[LAK on r2SCAN geometries] amorphous InGaZnO4 (cooled at 270 K/ps), Ga atom (bonded to 5 O; to 4 O without the defect; 3.29 Å from the defect) at an O vacancy (charge +2; the missing O was bonded to 2 In, 1 Ga and 1 Zn; nearest metals In at 2.3 Å, Zn at 2.5 Å, In at 3.0 Å, Ga at 3.3 Å and Ga at 3.4 Å) (remark: such values missed their lab check; a learned potential made the glass; includes a lasting rearrangement of the glass): quadrupole coupling C_Q of ⁷¹Ga = -4.3 MHz